Simulation summary

| Formula | Symmetry | Theory | net magnetization [Bohr magnetons per atom] |
|---|---|---|---|
| CeNiB2O6 | #148 | r²SCAN+U | 0.00 |
| calcium cerium titanium oxide Ca3CeTi4O12 | #6 | r²SCAN+U | 0.00 |
| aluminum tin iridium oxide AlSnIrO6 | #163 | r²SCAN | 0.00 |
| Rh4La2GeP3 | #115 | r²SCAN | 0.07 |
| TaCoAs | Pnma | r²SCAN | 0.26 |
| potassium mercury manganese chloride KHgMnCl5 | #15 | r²SCAN+U+rVV10 | 0.00 |
| EuYTl2 | P4/mmm | r²SCAN | 1.77 |
| Ti-Nb-Au-Ga compound TiNbAuGa | #47 | r²SCAN | 0.00 |
| Sc-Mg-Ni compound ScMgNi10 | #47 | r²SCAN | 0.38 |
| Sc3CuSi2 | Pnma | r²SCAN | 0.00 |
| La-Y-Mg compound La6YMg | #123 | r²SCAN | 0.00 |
| cubic FeF3 | #221 | r²SCAN+U | 0.00 |